{"compound": "Ba₂SrO₃", "space_group": "Cmcm", "system": "at 1.5 GPa", "method": "DFT (PBEsol)", "lowest Γ-point phonon frequency excluding acoustic modes (imaginary reported as negative) [cm⁻¹]": 90.49, "relative permittivity ε_r (electronic contribution, averaged over directions)": 4.525, "isotropically averaged refractive index n(λ → ∞)": 2.127}
{"compound": "NiAs-type ScTe", "space_group": "P63/mmc", "system": "+2% uniaxial strain along [1-100]", "method": "LAK", "remark": "doubtful", "average v_F [10⁵ m/s]": 2.935}
{"compound": "Fe₃PbSi₂", "space_group": "P6̄m2", "method": "HSE06 hybrid DFT", "calculated energy gap [eV]": 0.0}
{"compound": "Sr2AgP", "space_group": "R-3m", "method": "MACE-MPA-0 (machine-learned potential)", "bulk modulus B_0 [GPa]": 30}